Within LAK, Ga2AlIn3N6 [P31m] (remark: doubtful: it includes the strain energy of another functional's geometry) is found to have a ΔE_mix vs. P3m1 InAlN2 and P3m1 InGaN2 of -1.214 meV per atom.